- near-interface Ge dangling bond with three Ge back-bonds at SiO2/Ge(001), 0.7 Å deep in Ge, measured from interface 1: HSE06 (remark: one site in one model; one charge is only metastable; this method failed its lab check on Si and SiC) transition level below conduction band of Ge (+1/0) 1.09 eV, transition level above valence band of amorphous SiO2 (+1/0) 2.96 eV, transition level below conduction band of amorphous SiO2 (+1/0) 4.52 eV, transition level below conduction band of Ge (0/-1) 0.71 eV